Computed values

Formula	Case	Functional	Remark	Ru_Cu–V_Cu pair migration barrier along [-101] [eV]	Ru_Cu–V_Cu pair migration barrier along [1-21] [eV]
Ru diffusion along the coincidence interface of Cu(111) with Ru(0001)	matched at 13:12 surface cells, rotated by 16.1°, Ru strained by -2.7% and -2.7%	r2SCAN	this method missed its lab check; an idealized interface	0.94	0.94